Calculated properties

Within TASK, O_i near the a-HfO2/a-InGaZn4O7 interface (a-HfO2 at 1.6 Å from interface 2, charge state +2: 1 O, charge state -2: 1 Hf + 1 In + 2 Zn) (remark: one site in one model; the glass itself may hold the carrier; its depth differs with its charge; the same calculation in HSE06 missed its lab check) is found to have a transition level above valence band of amorphous InGaZn4O7 (+2/+1) of 0.42 eV.